Simulation summary

When Zr5CuSn3 (space group P63/mcm) is calculated with optB88-vdW (remark: doubtful: it includes the strain energy of another functional's geometry), the formation energy from the elements is -0.5 eV per atom. We ran LDA on Fe2O6PbSr (space group P4/mmm) (at 2 GPa) and found that its volume per atom is 11 A^3/atom.